[r²SCAN ΔSCF on r²SCAN+rVV10 geometries] hydroxylated wurtzite ZnO(0001) surface with 5.6 OH per nm² in bridge sites, surface Zn atom (bonded to 3 O, and to O of the adsorbate; 1.4 Å below the adsorbate-free surface's top heavy atom) beside the adsorbed product of the step O-H* + MoO2Cl2 → O-MoO2Cl* + HCl, 0.92 nm⁻² coverage (remark: its lab check passed, but had no case like this; the slab has an unscreened polarization field; the product may have lower forms): final-state component of the Zn 2p3/2 CLS (referenced to the substrate line) = 0.02 eV